crystal, space group, case, functional, remark, result
BiSbSTe2, "R3m, rhombohedral", "nanosheet, 1 layer", LDA, doubtful: it includes the strain energy of another functional's geometry, heat of formation -0.2 eV/atom
ordered AlTe0.5Se0.5, -, nanosheet, HSEsol, doubtful, conduction band minimum below the vacuum level 3.5 eV
ZrPtSi, "Pnma, orthorhombic", "neutral vacancy on the Si sublattice (V_Si), 24-atom cell, from the pure elements", r²SCAN+rVV10, doubtful: it includes the strain energy of another functional's geometry, defect formation energy 3.2 eV
InGa2Al2As5, "R3m, rhombohedral", -, LDA, -, elastic stiffness c33 141.9 GPa; elastic stiffness c44 34.19 GPa